PET-OMat-S (machine-learned potential) predicts that YInN2 (yttrium indium nitride) (Cmmm, no. 65) has a cell volume per atom of 13.9 Å^3/atom.